{"compound": "wurtzite AlN", "space_group": "#186", "system": "P_{Al}, overall spin moment 1 μB when the defect charge is +1, 0 μB when it is 0, metastable arrangement when it is 0", "method": "HSE", "remark": "one charge is never the lowest (negative U); one vibration describes it poorly; such values missed their lab check", "Huang–Rhys S of the final charge state +1 after a vertical transition at the geometry of charge state 0": 38, "effective phonon frequency ħΩ for charge state +1 in the +1/0 configuration coordinate diagram [meV]": 52, "Huang–Rhys S of the final charge state 0 after a vertical transition at the geometry of charge state +1": 48, "effective phonon frequency ħΩ for charge state 0 in the +1/0 configuration coordinate diagram [meV]": 43, "emission bandwidth at 0 K for hole capture by a center of charge 0 [eV]": 0.54}
{"compound": "α-Al2O3", "space_group": "#167", "system": "Ta_{i}, overall spin moment 1 μB when the defect charge is 0, 2 μB when it is -1, metastable arrangement when it is 0", "method": "HISS", "remark": "one charge is never the lowest (negative U); the spin is unsure; one vibration describes it poorly; from an extrapolated curve; such values missed their lab check", "Huang–Rhys S of the final charge state -1 after a vertical transition at the geometry of charge state 0": 51}
{"compound": "diamond-cubic Ge", "system": "S_{Ge}-F_{i} complex, total spin moment of 1 μB in the 0 charge state and 0 μB in the -1 charge state", "method": "HSE", "remark": "one charge is never the lowest (negative U); it has rearranged away from the named sites; one vibration describes it poorly; such values missed their lab check", "Huang–Rhys S of the final charge state 0 after a vertical transition at the geometry of charge state -1": 45, "effective phonon frequency ħΩ for charge state 0 in the 0/-1 configuration coordinate diagram [meV]": 10, "effective phonon frequency ħΩ for charge state -1 in the 0/-1 configuration coordinate diagram [meV]": 15}
{"compound": "cubic GaAs", "system": "C_{As}-V_{Ga} complex, overall spin moment 0 μB when the defect charge is 0, 1 μB when it is -1, metastable arrangement when it is -1", "method": "HSE", "remark": "the same atoms are lower as another defect; the pair isn't bound at some charges; one vibration describes it poorly; such values missed their lab check", "Huang–Rhys S of the final charge state 0 after a vertical transition at the geometry of charge state -1": 33, "effective phonon frequency ħΩ for charge state 0 in the 0/-1 configuration coordinate diagram [meV]": 11, "Huang–Rhys S of the final charge state -1 after a vertical transition at the geometry of charge state 0": 40, "effective phonon frequency ħΩ for charge state -1 in the 0/-1 configuration coordinate diagram [meV]": 12, "emission bandwidth at 0 K for hole capture by a center of charge -1 [eV]": 0.13}
{"compound": "rutile SnO2", "system": "C_{O}, total spin moment of 1 μB in the +3 charge state and 0 μB in the +2 charge state", "method": "DD-r2SCAN", "remark": "it has rearranged away from the named sites; the same atoms are lower as another defect; one vibration describes it poorly; such values missed their lab check", "Huang–Rhys S of the final charge state +3 after a vertical transition at the geometry of charge state +2": 44, "effective phonon frequency ħΩ for charge state +3 in the +3/+2 configuration coordinate diagram [meV]": 50, "effective phonon frequency ħΩ for charge state +2 in the +3/+2 configuration coordinate diagram [meV]": 23}
{"compound": "zinc-blende GaP", "space_group": "F-43m", "system": "vacancy of P, net spin 1 μB at charge 0 and 0 μB at charge -1", "method": "r²SCAN", "remark": "one charge is never the lowest (negative U); one vibration describes it poorly; such values missed their lab check", "Huang–Rhys S of the final charge state 0 after a vertical transition at the geometry of charge state -1": 46, "effective phonon frequency ħΩ for charge state 0 in the 0/-1 configuration coordinate diagram [meV]": 9, "Huang–Rhys S of the final charge state -1 after a vertical transition at the geometry of charge state 0": 48, "effective phonon frequency ħΩ for charge state -1 in the 0/-1 configuration coordinate diagram [meV]": 15, "emission linewidth at 0 K for electron capture by the 0 charge state [eV]": 0.15, "emission bandwidth at 0 K for hole capture by a center of charge -1 [eV]": 0.13}
{"compound": "HfO2", "space_group": "Pca21", "system": "N on O's site, on the O site with 4 Hf neighbours at a mean 2.18 Å, net spin 0 μB at charge +7 and 1 μB at charge +6", "method": "DD-r2SCAN", "remark": "it has rearranged away from the named sites; a lower electronic state was found; one charge is never the lowest (negative U); an unsure charge correction; one vibration describes it poorly; a lower structure may be missing; such values missed their lab check", "Huang–Rhys S of the final charge state +7 after a vertical transition at the geometry of charge state +6": 50, "effective phonon frequency ħΩ for charge state +7 in the +7/+6 configuration coordinate diagram [meV]": 52, "Huang–Rhys S of the final charge state +6 after a vertical transition at the geometry of charge state +7": 160, "effective phonon frequency ħΩ for charge state +6 in the +7/+6 configuration coordinate diagram [meV]": 24}
{"compound": "bixbyite In2O3", "space_group": "Ia-3", "system": "Zn on In's site next to a vacancy of In, on the In site with 6 O neighbours at a mean 2.18 Å and the In site with 6 O neighbours at a mean 2.19 Å, net spin 0 μB at charge -2 and 1 μB at charge -3, in a metastable form at charge -2", "method": "HSE", "remark": "one charge is never the lowest (negative U); a lower electronic state was found; the pair isn't bound at some charges; one vibration describes it poorly; such values missed their lab check", "Huang–Rhys S of the final charge state -2 after a vertical transition at the geometry of charge state -3": 42, "effective phonon frequency ħΩ for charge state -2 in the -2/-3 configuration coordinate diagram [meV]": 58, "effective phonon frequency ħΩ for charge state -3 in the -2/-3 configuration coordinate diagram [meV]": 31}
{"compound": "monoclinic ZrO2", "space_group": "#14", "system": "As_{O}, O site, CN = 4 (Zr), d_avg = 2.21 Å, M = 0 μB (q = +5), 1 μB (q = +4), metastable at q = +5", "method": "HSE", "remark": "it has rearranged away from the named sites; one charge is never the lowest (negative U); an unsure charge correction; one vibration describes it poorly; such values missed their lab check", "Huang–Rhys S of the final charge state +5 after a vertical transition at the geometry of charge state +4": 56, "effective phonon frequency ħΩ for charge state +5 in the +5/+4 configuration coordinate diagram [meV]": 26, "Huang–Rhys S of the final charge state +4 after a vertical transition at the geometry of charge state +5": 100, "effective phonon frequency ħΩ for charge state +4 in the +5/+4 configuration coordinate diagram [meV]": 24}
{"compound": "ordered Hf0.5Zr0.5O2", "space_group": "#7", "system": "N_{O}, O site, 1 Hf + 2 Zr neighbours at a mean 2.11 Å, net moment 0 μB at charge +3 and 1 μB at charge +2, metastable form at charge +2", "method": "DD-r2SCAN", "remark": "it has rearranged away from the named sites; a lower electronic state was found; one vibration describes it poorly; such values missed their lab check", "Huang–Rhys S of the final charge state +3 after a vertical transition at the geometry of charge state +2": 33, "effective phonon frequency ħΩ for charge state +3 in the +3/+2 configuration coordinate diagram [meV]": 72, "Huang–Rhys S of the final charge state +2 after a vertical transition at the geometry of charge state +3": 100, "effective phonon frequency ħΩ for charge state +2 in the +3/+2 configuration coordinate diagram [meV]": 35}
{"compound": "alpha-quartz SiO2", "system": "Mg_{Si}-P_{Si} complex, total spin moment of 1 μB in the -2 charge state and 0 μB in the -3 charge state", "method": "HISS", "remark": "one charge is never the lowest (negative U); the pair isn't bound at some charges; an unsure charge correction; one vibration describes it poorly; such values missed their lab check", "Huang–Rhys S of the final charge state -2 after a vertical transition at the geometry of charge state -3": 60, "effective phonon frequency ħΩ for charge state -2 in the -2/-3 configuration coordinate diagram [meV]": 49, "Huang–Rhys S of the final charge state -3 after a vertical transition at the geometry of charge state -2": 48, "effective phonon frequency ħΩ for charge state -3 in the -2/-3 configuration coordinate diagram [meV]": 60, "emission bandwidth at 0 K for hole capture by a center of charge -3 [eV]": 0.54}
{"compound": "beta-Si3N4", "space_group": "P63/m", "system": "Ti on Si's site next to interstitial H, net spin 1 μB at charge 0 and 0 μB at charge -1, in a metastable form at charge 0", "method": "HSE", "remark": "a lower electronic state was found; one vibration describes it poorly; such values missed their lab check", "Huang–Rhys S of the final charge state 0 after a vertical transition at the geometry of charge state -1": 12, "effective phonon frequency ħΩ for charge state 0 in the 0/-1 configuration coordinate diagram [meV]": 148, "Huang–Rhys S of the final charge state -1 after a vertical transition at the geometry of charge state 0": 51, "effective phonon frequency ħΩ for charge state -1 in the 0/-1 configuration coordinate diagram [meV]": 76}
{"compound": "InGaZnO4 (indium gallium zinc oxide)", "space_group": "#10", "system": "N_{O}-Si_{Ga} complex, cation-ordered structure, O site coordinated by 2 Ga + 2 Zn, average distance 2.03 Å, total magnetic moment 0 μB for q = +2 and 1 μB for q = +1, metastable configuration for q = +2", "method": "HSE", "remark": "a lower electronic state was found; one vibration describes it poorly; such values missed their lab check", "Huang–Rhys S of the final charge state +2 after a vertical transition at the geometry of charge state +1": 26, "effective phonon frequency ħΩ for charge state +2 in the +2/+1 configuration coordinate diagram [meV]": 42, "effective phonon frequency ħΩ for charge state +1 in the +2/+1 configuration coordinate diagram [meV]": 32}
{"compound": "wurtzite ZnO", "system": "P_{O}, overall spin moment 0 μB when the defect charge is +3, 1 μB when it is +2, metastable arrangement when it is +3", "method": "HSE", "remark": "the same atoms are lower as another defect; a lower electronic state was found; it has rearranged away from the named sites; one charge is never the lowest (negative U); one vibration describes it poorly; from an extrapolated curve; such values missed their lab check", "Huang–Rhys S of the final charge state +2 after a vertical transition at the geometry of charge state +3": 58}
{"compound": "α-quartz GeO2", "system": "V_{O}, total spin moment of 0 μB in the +2 charge state and 1 μB in the +1 charge state", "method": "HSE", "remark": "one charge is never the lowest (negative U); one vibration describes it poorly; such values missed their lab check", "Huang–Rhys S of the final charge state +2 after a vertical transition at the geometry of charge state +1": 87, "effective phonon frequency ħΩ for charge state +2 in the +2/+1 configuration coordinate diagram [meV]": 23, "effective phonon frequency ħΩ for charge state +1 in the +2/+1 configuration coordinate diagram [meV]": 24, "emission bandwidth at 0 K for hole capture by a center of charge +1 [eV]": 0.49}
{"compound": "zinc-blende InP", "space_group": "#216", "system": "Na_{In}, total spin moment of 0 μB in the 0 charge state and 1 μB in the -1 charge state", "method": "DD-r2SCAN", "remark": "the spin is unsure; one vibration describes it poorly; from an extrapolated curve; such values missed their lab check", "Huang–Rhys S of the final charge state 0 after a vertical transition at the geometry of charge state -1": 27, "Huang–Rhys S of the final charge state -1 after a vertical transition at the geometry of charge state 0": 76}